{"compound": "BN", "system": "N primary knock-on atom (PKA), hexagonal BN structure, bonded to 3 B, 192-atom cell at 0 K, at r2SCAN+rVV10's lattice, kicked about 3° off [11-20], 33° from pointing at a bonded neighbour, on a line that passes 0.1 Å from the N atom 2.5 Å ahead, one trajectory after a recoil of 32.6 eV", "method": "r²SCAN molecular dynamics", "kinetic energy of the primary knock-on atom at 26.96 fs [eV]": 1.59, "kinetic energy of the primary knock-on atom at 39.43 fs [eV]": 0.64, "kinetic energy of the primary knock-on atom at 58.53 fs [eV]": 0.38, "kinetic energy of the primary knock-on atom at 87.07 fs [eV]": 0.17, "kinetic energy of the primary knock-on atom at 130.94 fs [eV]": 0.22, "kinetic energy of the primary knock-on atom at 195.63 fs [eV]": 0.32}
{"compound": "InP", "space_group": "F-43m", "system": "P primary knock-on atom (PKA), single 14.3 eV recoil along [-0.2 -1 -0.57] in a 144-atom cell at 0 K, 4-fold In coordination, launched 29° from the vector to a bonded neighbour, initial line of flight passing 1.2 Å from the In atom 2.2 Å ahead", "method": "r²SCAN molecular dynamics", "kinetic energy of the primary knock-on atom at 39.53 fs [eV]": 4.72, "kinetic energy of the primary knock-on atom at 59.51 fs [eV]": 1.16, "kinetic energy of the primary knock-on atom at 85.85 fs [eV]": 0.07, "kinetic energy of the primary knock-on atom at 132.33 fs [eV]": 1.11, "kinetic energy of the primary knock-on atom at 192.92 fs [eV]": 0.28, "kinetic energy of the primary knock-on atom at 292.05 fs [eV]": 0.30}
{"compound": "Si3N4", "system": "Si primary knock-on atom (PKA), β-Si3N4 crystal structure, CN = 4 (N), 182-atom box at 0 K, knocked ca. 3° off [0001], 31° from a direct hit on a bonded neighbour, Si atom 2.9 Å downrange at a lateral offset of 0.1 Å, single run with E_PKA = 106 eV", "method": "r²SCAN molecular dynamics", "kinetic energy of the primary knock-on atom at 3.35 fs [eV]": 84.12, "kinetic energy of the primary knock-on atom at 5.15 fs [eV]": 67.65, "kinetic energy of the primary knock-on atom at 7.16 fs [eV]": 47.82, "kinetic energy of the primary knock-on atom at 10.86 fs [eV]": 18.74, "kinetic energy of the primary knock-on atom at 16.69 fs [eV]": 15.01, "kinetic energy of the primary knock-on atom at 24.59 fs [eV]": 7.60}